the gas-phase ligand exchange Zn(CH3)2 + Zn(C2H5)2 → Zn(C2H5)(CH3) + Zn(C2H5)(CH3); transition-state theory with Eckart tunneling on PBE0-D3(BJ)//ωB97X-D3(BJ) (remark: not checked against measurements); log10 of the bimolecular rate constant in cm³/(molecule·s) at 100 °C (high-pressure limit): -16.6; log10 of the bimolecular rate constant in cm³/(molecule·s) at 200 °C (high-pressure limit): -16.2; log10 of the bimolecular rate constant in cm³/(molecule·s) at 300 °C (high-pressure limit): -15.9; log10 of the bimolecular rate constant in cm³/(molecule·s) at 400 °C (high-pressure limit): -15.6
gas-phase ligand-exchange reaction In(CH3)3 + SiH3N(CH3)2 → In(N(CH3)2)(CH3)2 + SiH3CH3; transition-state theory with Eckart tunneling on PW6B95-D3(BJ)//ωB97X-D3(BJ) (remark: not checked against measurements); log10 of the bimolecular rate constant in cm³/(molecule·s) at 100 °C (high-pressure limit): -25.9; log10 of the bimolecular rate constant in cm³/(molecule·s) at 200 °C (high-pressure limit): -23.9; log10 of the bimolecular rate constant in cm³/(molecule·s) at 300 °C (high-pressure limit): -22.6; log10 of the bimolecular rate constant in cm³/(molecule·s) at 400 °C (high-pressure limit): -21.6